Computed values

Q: What does harmonic transition-state theory on rev-vdW-DF2 give for the decomposition of HCl* to Cl* and H* on the (10-12) surface of NbSi2, Si-terminated and precovered with 9.1 Cl per nm² (1.53 nm² cell) (remark: this method missed its lab check on clean surfaces' barriers; the surface itself rearranges; the layer rearranges into a higher form than its reference, and a lower one may exist; the layer rearranges into a lower form than its reference; the layer has a lower arrangement that the search missed; counts from the reactant's rearranged layer; the search may have missed a lower arrangement of the layer; may include a further rebuilding of the surface)?
A: The log10 of the backward rate constant in s⁻¹ (300 °C, per site at unit coverages) is -3.8.

Q: What does harmonic transition-state theory on RPBE//rev-vdW-DF2 give for the reaction Co(EtCp)* + O* → Co(cyclo[C(CHCH3)CHCHCHCH])* + OH* on Co(0001) (remark: an adsorbate's ring lies on the surface, and has nearly left its metal)?
A: The log10 of the backward rate constant in s⁻¹ (300 °C, per site at unit coverages) is 13.1.

Q: What does harmonic transition-state theory on r2SCAN+rVV10//rev-vdW-DF2 give for the reaction SiH4* → SiH3* + H* on Si-terminated TaSi2(10-12) precovered with 3.9 N(CH3)2 per nm² (1.53 nm² cell) (remark: the same calculation in rev-vdW-DF2 missed its lab check on clean surfaces' barriers; the surface itself rearranges; the layer rearranges into a higher form than its reference, and a lower one may exist)?
A: The log10 of the backward rate constant in s⁻¹ (300 °C, per site at unit coverages) is 7.4.

Task: estimate the harmonic transition-state theory on rev-vdW-DF2 result for N(CH3)2 loss from adsorbed Al(N(CH3)2)(EtCp) to give Al(EtCp)* + N(CH3)2* on Al/Ru-terminated RuAl(110) (remark: this method missed its lab check on barriers).
Answer: log10 of the backward rate constant in s⁻¹ (300 °C, per site at unit coverages) 8.1